Computed values

| Formula | System | Functional | Remark | Quadrupole coupling C_Q of ⁶⁷Zn [MHz] |
|---|---|---|---|---|
| low-density amorphous structure of InGaZnO4 at 5.53 grams per cubic centimetre | Zn atom (bonded to 4 O; to 5 O without the defect; 2.60 Å from the defect) at interstitial H (charge +1; as a hydroxyl; nearest metals In at 2.5 Å, Zn at 2.6 Å, In at 2.6 Å, Zn at 2.7 Å and Ga at 2.9 Å) | LAK on r2SCAN geometries | such values missed their lab check; a learned potential made the glass; includes a lasting rearrangement of the glass | 25.0 |